DFT results

HgTlAs3O6 in R3 was studied in GGA-PBEsol, where its electron effective mass equals 0.90 m_e.

HfNb3S6 in R-3, rhombohedral was studied in GGA-PBEsol, where its electron effective mass equals 0.42 m_e.

K2MnCl4Br2 in I4/mmm, tetragonal was studied in LDA, where its electron effective mass equals 0.54 m_e.

Within TASK, CuZnScSe3 in Cm, monoclinic is found to have an electron effective mass of 1.12 m_e.

Li2GeSSe2 in Cmc21 was studied in HISS, where its electron effective mass equals 0.57 m_e.

Within GGA-PBEsol, Sn2Pb4SiO8 in I-4m2, tetragonal is found to have an electron effective mass of 0.45 m_e.

Within SOGGA, Hg2Mg4S3Se3 in P3m1, trigonal is found to have an electron effective mass of 0.12 m_e.

Within vdW-DF, LiBa2AgBr6 in R3, rhombohedral is found to have an electron effective mass of 0.40 m_e.

Ag3SO4F in P-43m, cubic was studied in TM, where its electron effective mass equals 0.41 m_e.

KLaSn2O6 in C2/m, monoclinic was studied in LDA, where its electron effective mass equals 0.45 m_e.

Within r2SCAN+rVV10, RbNaCdSnCl6 in R3 is found to have an electron effective mass of 0.55 m_e.

Within r²SCAN, KCuS in P-6m2, hexagonal is found to have an electron effective mass of 0.19 m_e.

Within r²SCAN, Sr2SH2 in I4/mmm, tetragonal is found to have an electron effective mass of 0.50 m_e.

Within GGA-PBEsol, RbBeAs in P-6m2, hexagonal is found to have an electron effective mass of 0.24 m_e.

Sb4O7 in P-1, triclinic was studied in LDA, where its electron effective mass equals 0.88 m_e.

MgCu2SiSe4 in I-42m, tetragonal was studied in LDA, where its electron effective mass equals 0.10 m_e.

LiVS3 in Cm, monoclinic was studied in r²SCAN, where its electron effective mass equals 1.61 m_e.

Cs2SbOF5 in I4mm, tetragonal was studied in AM05, where its electron effective mass equals 0.84 m_e.

Within GGA-PBEsol, ScIn2YN4 in C2/m (remark: doubtful) is found to have an electron effective mass of 0.21 m_e.

Sc2InAl2GaN6 in Pm, monoclinic was studied in GGA-PBEsol, where its electron effective mass equals 0.50 m_e.

ordered PbS0.6Se0.4 in C2/m, monoclinic was studied in GGA-PBEsol (remark: doubtful), where its electron effective mass equals 0.13 m_e.

In2CH2 in P-3m1, trigonal was studied in HSE06, where its electron effective mass equals 0.19 m_e.

ordered CuIn0.5Al0.5Se0.5S1.5 in P1, triclinic was studied in GGA-PBEsol, where its electron effective mass equals 0.12 m_e.

Rb2LiZrOF5 in I4mm was studied in r²SCAN (remark: doubtful), where its electron effective mass equals 7.56 m_e.